At the strained cells' levels (r2SCAN, without spin-orbit coupling) level, ilmenite-type CuVO₃ [R3̄] shows a deformation potential constant E_1 for electrons of 1.9 eV.

At the r²SCAN level, a (210)-oriented surface of Na₆PdF₈ [Fm3̄m] shows a surface formation energy of 0.6 J/m².

At the r²SCAN level, a (101)-oriented surface of La₂B₃C₂ [Cmmm] shows a surface formation energy of 1.0 J/m².

According to r²SCAN, the (211) surface of CsCl-type MnHg [Pm-3m] has a surface formation energy of 0.9 J/m².